Computed values

r2SCAN meta-GGA predicts that Sr$_3$Rh$_4$Zn$_2$ (C2/m, #12) has a D(E) averaged from about 0.2 eV below to about 0.2 eV above E$_F$ of 0.760 states/eV per atom. r2SCAN meta-GGA gives a (110)-oriented Co$_2$Ni$_3$As$_2$ surface (Ibam, #72) (t$_{film}$ = 10.0 Å) a D(E) averaged from about 0.2 eV below to about 0.2 eV above E$_F$ of 0.921 states/eV per atom. r2SCAN meta-GGA gives a (110)-oriented Ti$_2$NbSn surface (Cmcm, #63) (t$_{film}$ = 10.4 Å) a D(E) averaged from about 0.2 eV below to about 0.2 eV above E$_F$ of 0.937 states/eV per atom. EV93 gives Ti$_5$Ru$_4$Pd (P4/mmm, #123) a D(E) averaged from about 0.2 eV below to about 0.2 eV above E$_F$ of 0.686 states/eV per atom. r2SCAN+SOC gives the (100) surface of BaPtGa (P4/nmm) (11.6 Å film) a D(E) averaged from about 0.2 eV below to about 0.2 eV above E$_F$ of 0.639 states/eV per atom. HSE06 hybrid DFT gives a (100)-oriented Rh$_2$PtIn surface (I4/mmm, #139) (t$_{film}$ = 8.0 Å) a D(E) averaged from about 0.2 eV below to about 0.2 eV above E$_F$ of 0.648 states/eV per atom. SG4 predicts that La$_6$Ag$_2$Zn (P$\bar{3}$m1, #164) has a D(E) averaged from about 0.2 eV below to about 0.2 eV above E$_F$ of 1.240 states/eV per atom. HSE06 hybrid DFT predicts that HfZrMo (I4mm) has a D(E) averaged from about 0.2 eV below to about 0.2 eV above E$_F$ of 1.127 states/eV per atom and a mean Fermi velocity ⟨v$_F$⟩ of 3.688 10⁵ m/s. GAM predicts that a (001)-oriented AgSn$_2$Bi surface (Cmcm, #63) (t$_{film}$ = 4.3 Å) has a D(E) averaged from about 0.2 eV below to about 0.2 eV above E$_F$ of 0.436 states/eV per atom. r2SCAN meta-GGA predicts that a (110)-oriented CuZn$_8$ surface (I4/mmm, #139) (t$_{film}$ = 11.4 Å) (remark: doubtful) has a D(E) averaged from about 0.2 eV below to about 0.2 eV above E$_F$ of 0.320 states/eV per atom. DFT (PBEsol) predicts that a (0001) surface slab of FeCo$_4$ (approximately 8 Å thick, {111} in cubic notation) has a D(E) averaged from about 0.2 eV below to about 0.2 eV above E$_F$ of 1.085 states/eV per atom, an electron spin polarization in an energy window around E$_F$ of -70.47 % and a highest spin moment of any atom of 2.617 Bohr magnetons. rVV10 gives ZrSn$_2$Se$_6$ (P$\bar{3}$1m, #162) (remark: doubtful: it relaxed to a cell whose proportions differ from the given one's by over 8%) a D(E) averaged from about 0.2 eV below to about 0.2 eV above E$_F$ of 0.360 states/eV per atom, a polycrystalline shear modulus in the Voigt-Reuss-Hill approximation of 13.46 GPa, a Hill-averaged Young's modulus of 35.69 GPa, a c$_{11}$ of 78.71 GPa, a c$_{12}$ of 29.64 GPa and a c$_{13}$ of 22.32 GPa. r2SCAN meta-GGA gives the (100) surface of TiNb3C2N2 (I4/mmm) (10.9 Å film) a D(E) averaged from about 0.2 eV below to about 0.2 eV above E$_F$ of 0.390 states/eV per atom. rev-vdW-DF2 predicts that the (100) surface of BaCu2Si (Pmmn) (12.5 Å film) (remark: doubtful) has a D(E) averaged from about 0.2 eV below to about 0.2 eV above E$_F$ of 0.411 states/eV per atom. DFT-LDA predicts that a (001) film of TiMoAl4 (about 12 Å thick ({001} on the underlying tetragonal axes), with Nb for the outermost Ti) has a D(E) averaged from about 0.2 eV below to about 0.2 eV above E$_F$ of 0.723 states/eV per atom. DFT (PBEsol) predicts that Rh4NiZn (C2/m) has a D(E) averaged from about 0.2 eV below to about 0.2 eV above E$_F$ of 1.441 states/eV per atom.